VPN3 (Amm2) by r²SCAN => plasma frequency 1.43 eV, rms Fermi velocity 2.66 ×10⁵ m/s, resistivity times mean free path 65.8 ×10⁻¹⁶ Ω m², lowest plasma frequency 0.55 eV, highest plasma frequency 2.08 eV, resistivity times mean free path along best axis 33.2 ×10⁻¹⁶ Ω m²
MnCo (Cm) by r²SCAN => states at the Fermi level 0.52 per eV per atom
Au₅Ca₂Pt₅ (Pmmm, orthorhombic) by r²SCAN => mean Bader charge (Ca) 1.54 e, mean Bader charge (Pt) -0.34 e, mean Bader charge (Au) -0.28 e
strontium metavanadate (Pnma, orthorhombic) by r²SCAN => electrons per atom (filled shells, V 3d) 2.9, band centre from the valence band top (filled shells, V 3d) -2.94 eV, electrons per atom (filled shells, O 2p) 4.8, band centre from the valence band top (filled shells, O 2p) -1.94 eV
AgInSr₂ (P2₁/m, monoclinic) by r²SCAN => wavelength (dip in reflectance) 420 nm, reflectance (dip in reflectance) 40 %
vanadium pentoxide (P2₁/c, monoclinic) by r²SCAN+rVV10 shifted to the HSE06 gap => refractive index at 589 nm (along b) 2.41, refractive index at 589 nm (at 52° from c) 2.46, refractive index at 589 nm (at 29° from a) 2.59 [experiment: V2O5 (Pmmn): refractive index 2.42]
Ag₂AlZn (Imm2, orthorhombic) by r²SCAN => interband ε2 (3 eV) 15, interband ε2 (5 eV) 2.6
CaMg3Ag (Cmmm) by r²SCAN => width of hyperbolic range 0.00 eV, mean interband ε2 from 800 to 2500 nm 38
BaMg2Tl2 (I4/mmm) by r²SCAN => electrons per atom (filled shells, Ba 5p) 6.0, band centre from the Fermi level (filled shells, Ba 5p) -13.95 eV, electrons per atom (filled shells, Tl 6s) 1.6, band centre from the Fermi level (filled shells, Tl 6s) -6.70 eV, electrons per atom (filled shells, Tl 6p) 3.2, band centre from the Fermi level (filled shells, Tl 6p) -1.50 eV
Ag₆InMg₅ (Immm, orthorhombic) by r²SCAN => bulk modulus 74 GPa
CaMgMnO4F (C2/c) by r²SCAN+U => density 3.47 g/cm³
Sc3RhIr2 (P-3m1) by r²SCAN => elastic constant (C11) 269 GPa, elastic constant (C12) 123 GPa, elastic constant (C13) 118 GPa, elastic constant (C33) 275 GPa, elastic constant (C44) 66.4 GPa, elastic constant (C14) -7.5 GPa
AsFS (P2₁/m, monoclinic) by r²SCAN+rVV10 => field gradient Vzz (As) -23.7 ×10²¹ V/m², field gradient's asymmetry (As) 0.97, quadrupole coupling size (As) 178 MHz, highest NQR line (As) 102 MHz, field gradient Vzz (S) -18.6 ×10²¹ V/m², field gradient's asymmetry (S) 0.42
Au₅Cu₅In₂ (C2/m, monoclinic) by r²SCAN => plasma frequency 7.08 eV, rms Fermi velocity 10.3 ×10⁵ m/s, resistivity times mean free path 10.4 ×10⁻¹⁶ Ω m², lowest plasma frequency 6.82 eV, highest plasma frequency 7.38 eV, resistivity times mean free path along best axis 9.81 ×10⁻¹⁶ Ω m²
TlErS2 (R-3m) by r²SCAN+rVV10 => bulk modulus 55 GPa
O₆PbTiW (P3̄1c, trigonal) by r²SCAN shifted to the HSE06 gap => refractive index at long wavelengths 2.29, electronic permittivity 5.26, refractive index at 589 nm 2.39, birefringence at long wavelengths 0.035, birefringence at 589 nm 0.031, Abbe number 17